DFT results

r2SCAN+rVV10 with HSE06 band edges predicts that interstitial H in InGa3As4 (P-43m) (in the growth that favours it most) has a formation energy (charge +1, Fermi level at VBM) of 1.42 eV and a formation energy (charge -1, Fermi level at VBM) of 2.98 eV. r2SCAN meta-GGA gives a (1 0 0)-oriented surface of monoclinic CoAlSi (P21/m) (Si-terminated, with Al beneath) a mean of the two principal surface stresses (tension positive) of 1.1 N/m. r2SCAN meta-GGA predicts that the Sc_Zr–La_Zr pair in monoclinic zirconia (P21/c) has a metastable (-/2-) double acceptor level above the valence band of 0.64 eV. r2SCAN with HSE06 band edges gives the point defect Mg_In in rhombohedral In2(CN2)3 (R-3c) (remark: further charges may be stable) an acceptor ionization energy (0/-) of 0.86 eV and a (0/-) acceptor level below the conduction band of 2.51 eV. r2SCAN+rVV10 predicts that the (100) surface of Ba2AlS4 (P-1) (ending in S over AlS) has an out-of-plane displacement of outer sulfur atoms (positive away from the slab centre) of -0.11 Å. r2SCAN+rVV10 gives the (20-1) surface of Zr2TiSe6 (C2/m) (ending in 3 Se over Zr2Ti, from the bulk band edges) an electron affinity χ of 5.50 eV. r2SCAN+rVV10 gives tetragonal Ba2InO3I (P4/nmm) an E_vac − E_CBM (monolayer) of 4.36 eV, an overall nucleus-to-nucleus thickness of the 2D sheet of 13.94 Å, a strain ε of the layer when freed from the bulk of -0.2 %, an interlayer spacing in the crystal of 16.76 Å and a minimum interatomic separation between neighbouring layers of 4.19 Å. r2SCAN meta-GGA predicts that a (0 0 1)-oriented surface of tetragonal Ti2Ni2GaSb (I-42d) (Ti-terminated, with GaSb beneath, from the bulk band edges) has an electron affinity χ of 3.88 eV. r2SCAN+rVV10 gives a (1 0 -1)-oriented surface of monoclinic LaBiIn2Se4 (P2/m) (terminated by a half-occupied layer of BiIn, with Se beneath) a surface energy σ of 0.37 J/m². r2SCAN+rVV10 predicts that paired Cs-on-In and In-on-Cs antisites in rhombohedral Cs3In2Cl9 (R-3c) (charge: 0) (remark: ends as another defect, in which an exchanged atom lies far from the site that it was given) has a close anti-site pair energy of 2.52 eV. r2SCAN meta-GGA gives a (1 0 0)-oriented surface of T-phase Mg3Mn2Al18 (terminated by 4 Al, with Al beneath and, on the other side, terminated by 2 Al, with MgAl4 beneath) a mean specific surface energy of 1.04 J/m² and an azimuthally averaged mean surface stress (tensile > 0) of 2.2 N/m. HSE06 hybrid DFT predicts that the point defect C_O in tetragonal Y2Mo3O12 (yttrium molybdate) (P-421m) (Wyckoff position 4e at (0.37, 0.87, 0.69)) (remark: further charges may be stable) has a (4+/3+) transition level above the valence band of 1.28 eV, a (4+/3+) transition level below the conduction band of 3.74 eV, a (3+/2+) triple donor level above the valence band of 2.18 eV, a (3+/2+) triple donor level below the conduction band of 2.84 eV, a (2+/+) double donor level above the valence band of 2.97 eV and a (2+/+) double donor level below the conduction band of 2.05 eV. r2SCAN+rVV10 with HSE06 band edges predicts that Br on S's site in 2H-MoS2 (P63/mmc) (in the growth that favours it most) has a formation energy (charge +1, Fermi level at VBM) of 0.60 eV, a formation energy (charge 0, Fermi level at VBM) of 1.59 eV and a formation energy (charge -1, Fermi level at VBM) of 2.98 eV. r2SCAN+rVV10 with HSE06 band edges predicts that the point defect Te_i in trigonal ordered MgTe0.5Se0.5 (P3m1) (at the chemical potential limit most favorable to the defect) has an energy of defect formation with the Fermi level at the gap centre of 2.03 eV. r2SCAN+U predicts that a disordered solid solution of GdTixSc1−xO3 (x = 0.375) (Pnma) has an average Ti–O nearest-neighbor distance of 2.06 Å and an average Sc–O nearest-neighbor distance of 2.10 Å. HSE06 hybrid DFT predicts that the (01-12) surface of CoSn(BO3)2 (R-3) (ending in half a plane of O over half a plane of B2O2, half a plane of O and CoSn, from the bulk band edges) has an ionisation energy of 8.31 eV.